When the (11$\bar{2}$0) face of AlGaNP (P3m1) (8.7-Å-thick slab) is calculated with r²SCAN (remark: doubtful: it includes the strain energy of another functional's geometry), the specific surface energy is 0.45 J m-2. When the (100) face of AlGa$_2$P$_3$ (I$\bar{4}$m2) (7.7-Å-thick slab) is calculated with GGA-PBEsol, the specific surface energy is 0.91 J m-2. When the (001) face of Ruddlesden-Popper barium orthostannate (I4/mmm) (19.8-Å-thick slab) is calculated with PET-OMAD-S (machine-learned potential), the specific surface energy is 0.51 J m-2. We ran PET-OMat-S (machine-learned potential) on the (100) face of RhTe$_2$ (rhodium ditelluride) (Pnnm) (10.8-Å-thick slab) and found that its specific surface energy is 0.74 J m-2. When the (100) face of alpha-potassium hydrogen difluoride (I4/mcm) (8.2-Å-thick slab) is calculated with r²SCAN, the specific surface energy is 0.30 J m-2. We ran PBE+D3 on the (11-20) surface of CdInAlO4 (R3m) (8.4 Å film) (remark: doubtful: it includes the strain energy of another functional's geometry) and found that its specific surface energy is 1.14 J m-2. When the (10$\bar{1}$0) face of TaZr$_2$C$_3$ (P$\bar{3}$m1) (8.4-Å-thick slab) is calculated with PET-OMat-S (machine-learned potential), the specific surface energy is 3.06 J m-2. We ran optB88-vdW on the (11$\bar{2}$0) face of SnGe$_4$C (P3m1) (5.9-Å-thick slab) (remark: doubtful: it includes the strain energy of another functional's geometry) and found that its specific surface energy is 0.39 J m-2.